Simulation summary

compound & space group & system & functional & remark & highest optical phonon frequency at Γ [cm^-1] \\
\hline
AgPN$_2$ & I-42d & - & PBEsol & without LO-TO splitting & 1060 \\
NiPtCu$_8$ intermetallic & P4/m & -0.8% isotropic strain within the (001) plane & EAM (force field) & without LO-TO splitting & 289 \\
CuAl2-type FeGe$_2$ & - & +0.8% isotropic strain within the (110) plane & SevenNet-0 (machine-learned potential) & without LO-TO splitting & 174 \\
PtAu$_3$ intermetallic & C2/m & +2.4% equibiaxial strain in (001), other strain components zero & SevenNet-l3i5 (machine-learned potential) & without LO-TO splitting & 118 \\
Cd3STe2 & Imm2 & -2% biaxial strain in the (001) plane & HSE06 & without LO-TO splitting & 263 \\
BaPt2Zn3 & P6/mmm & - & HSE06 & without LO-TO splitting & 200 \\
potassium lanthanum iron oxide (KLa$_2$FeO$_6$) & R-3 & - & MACE-MPA-0 (machine-learned potential) & without LO-TO splitting & 431 \\
niobium gold carbide (Nb$_2$AuC) & R-3m & - & SevenNet-0 (machine-learned potential) & without LO-TO splitting & 515 \\